DFT results

bare Cu(111) against SiOCH (modelled by methylated amorphous SiO<sub>2</sub> with 2.8 Si-CH<sub>3</sub> and 1.4 OH per nm²), initial uptake of TaCl5 after the inhibitor aniline (100 Pa; a full layer wherever it stays), under 10 Pa of precursor by transition-state theory on optB88-vdW//r²SCAN+rVV10 (no better than guessing on published processes) (remark: r2SCAN+rVV10 missed its lab check on sticking probabilities; first steps on ideal surfaces, not a film's selectivity; one patch of a glass that a learned potential made; the limits are for a further step that takes 1 s or no time; the slab may have a lower form; this approach missed its lab check on selectivity; uptake on SiOCH is rough) -> minimum log10 ratio of the uptake rate on Cu(111) to that on SiOCH at 250 °C -4.2, minimum log10 ratio of the uptake rate on Cu(111) to that on SiOCH at 400 °C -6.0, minimum log10 ratio of the uptake rate on Cu(111) to that on SiOCH at 550 °C -7.1, upper limit of log10 of the uptake rate on Cu(111) over that on SiOCH at 250 °C 0.6, upper limit of log10 of the uptake rate on Cu(111) over that on SiOCH at 400 °C 1.3, upper limit of log10 of the uptake rate on Cu(111) over that on SiOCH at 550 °C 1.6